Simulation summary

formula; case; functional; remark; electron Schottky barrier height with polarization pointing away from the interface [eV]; electron Schottky barrier height with polarization pointing toward the interface [eV]; hole injection barrier at the electrode from which the polarization points away [eV]; Schottky barrier for holes ΦBp (P toward the contact) [eV]
short-circuited Mo(110)/Pca2_1-ZrO₂(001)/Mo(110) heterostructure; abrupt single-domain model, 6 cation planes across the film, bcc Mo lattice-matched to the film by strain, cubic fluorite as the polarization reference; TASK on r2SCAN+rVV10 geometries; "the same calculation in HSE06 missed its lab check; the film is so thin that its interfaces distort its middle"; 1.69; 1.59; 3.47; 3.57